Simulation summary

| Crystal | Symmetry | Functional | ΔE_mix vs. Fmm2 Ag₂CdSiS₂Se₂ and Fmm2 Ag₂CdGeS₂Se₂ [meV/atom] |
|---|---|---|---|
| ordered Ag₂CdSi₀.₅Ge₀.₅S₂Se₂ | Amm2, #38 | PET-OMat-S (machine-learned potential) | 0.687 |